First-principles data

BLYP predicts that cubic TaNb6Au (#200) has a computed bandgap energy of 0.0 eV.
PBE0 gives Ca3MgAsSe2Cl (Immm) a computed bandgap energy of 2.8 eV.
r2SCAN meta-GGA predicts that cubic ordered SrTe0.75S0.25 (#221) has a computed bandgap energy of 2.3 eV.
HSE06 hybrid DFT gives HfNi3 (Pm-3m) a computed bandgap energy of 0.0 eV.
rev-vdW-DF2 gives orthorhombic ordered K0.25Rb0.75ClF (#38) a computed bandgap energy of 3.1 eV.
HSE06 hybrid DFT gives rhombohedral magnesium zirconate (#161) a computed bandgap energy of 6.5 eV.
HSE06 hybrid DFT predicts that monoclinic BeZnTeSe (#9) has a computed bandgap energy of 3.0 eV.
HSE06 hybrid DFT gives trigonal BaLaPt2Bi2 (#164) (at the lattice parameters of BaLaNi2Bi2) a computed bandgap energy of 0.0 eV.